First-principles data

[PET-OMat-S (machine-learned potential)] MoRuSi in P-62m, hexagonal: atomic volume = 14.1 Å³ per atom
[DFT-r2SCAN] FeAlTiO5 in Cmc21, orthorhombic: maximum site-projected spin moment = 4.140 Bohr magnetons
[DFT-PBE] SnCSi in P3m1, trigonal (remark: doubtful: it includes the strain energy of another functional's geometry): ΔE_f = 0.99 eV atom⁻¹
[DFT (LDA)] HfZr2CN2 in C2, monoclinic, C2 atomic arrangement with 56% mixed pairs: DOS near E_F (about ±0.4 eV) = 0.269 states/eV per atom
[DFT-r2SCAN] GeTiO4 in P312, -1% biaxial strain in the (0001) plane: electron effective mass m* = 1.91 mₑ
[DFT-PBE] IrCoAl2 in P4/mmm, tetragonal, +2% uniaxial strain parallel to [110]: theoretical VBM–CBM gap = 0.00 eV
[DFT-PBEsol] Ni7Ge2Si2 in P3m1, trigonal, under 4 GPa: DOS near E_F (about ±0.4 eV) = 0.499 states/eV per atom
[DFT-PBEsol] Sc4YN5 in Immm, orthorhombic (remark: without LO-TO splitting): highest phonon wavenumber at q = 0 (without LO–TO splitting) = 632 cm^-1